{"formula": "phosphorus atom replacing selenium in a free-standing GaSe monolayer", "xc": "HSE06", "remark": "a lower bound, as the guest's own compounds aren't counted; not checked against measurements", "formation energy when neutral (Ga-rich, with P from black P) [eV]": 0.44, "formation energy when neutral (Se-rich, with P from black P) [eV]": 1.86}
{"formula": "Pt on Te's site in free-standing monolayer 2H-MoTe2", "xc": "r²SCAN+rVV10", "remark": "a lower bound, as the guest's own compounds aren't counted; not checked against measurements", "formation energy when neutral (Mo-rich, with Pt from fcc Pt) [eV]": 2.09, "formation energy when neutral (Te-rich, with Pt from fcc Pt) [eV]": 2.42}
{"formula": "α-cristobalite SiO2(101) at a hydroxyl coverage of 4.9 nm⁻² (one OH per silanol Si)", "case": "reaction O-SiH(NMe2)2* + NH2 → O-SiH(NMe2)(NMeCH2)* + NH3 (hydrogen abstraction by a radical; following O-H* + SiH(NMe2)3 → O-SiH(NMe2)2* + HNMe2; the grafted Si is bonded to one O of the surface), periodic cell with a 1.63 nm² cross section", "xc": "transition-state theory on r²SCAN+rVV10", "remark": "not checked against measurements; depends by tenths of an eV on whether the radical is hydrogen-bonded; depends on whether the radical takes a hydrogen bond", "log10 of the rate constant of crossing the barrier in s⁻¹ (from the adsorbed state, 300 °C)": 11.9}
{"formula": "dissociative attachment of a free electron to an isolated TiH molecule to form Ti⁻ and H", "xc": "B2GP-PLYP-D3(BJ)//ωB97X-D3(BJ)", "remark": "not checked against measurements", "thermochemical threshold energy at 0 K [eV]": 2.21}
{"formula": "Br-loss channel forming SiHBr⁻ in DEA to gaseous SiHBr2", "xc": "PBE0-D3(BJ)//ωB97X-D3(BJ)", "remark": "not checked against measurements", "thermochemical threshold energy at 0 K [eV]": 1.43}
{"formula": "the reaction IrCl(CO)3(g) + HCOOH(g) → Ir(s) + CO2(g) + 3 CO(g) + 1/2 H2(g) + HCl(g)", "xc": "rev-vdW-DF2", "remark": "this method missed its lab check, putting depositions too far uphill", "electronic reaction energy [eV]": 1.95, "reaction free energy with each gas at 1 bar (200 °C) [eV]": -0.54, "reaction free energy with each gas at 1 bar (300 °C) [eV]": -0.99, "reaction free energy with each gas at 1 bar (400 °C) [eV]": -1.44}
{"formula": "gaseous WMe3", "case": "name: trimethyltungsten", "xc": "ωB97M-V//ωB97X-D3(BJ)", "remark": "not checked against measurements", "vertical ionization energy [eV]": 7.16}
{"formula": "amorphous InGaZnO4 (cooled at 3 K/ps)", "case": "O atom (bonded to 1 In, 1 Ga and 2 Zn; 2.55 Å from the defect) at interstitial H (charge -1; as H on metal; nearest metals Zn at 1.8 Å, Zn at 2.0 Å, Ga at 2.0 Å, Ga at 2.8 Å and Zn at 3.1 Å)", "xc": "HSE06 on r²SCAN geometries", "remark": "such values missed their lab check; a learned potential made the glass; usually not the lowest form at this charge", "quadrupole coupling C_Q of ¹⁷O [MHz]": 2.10}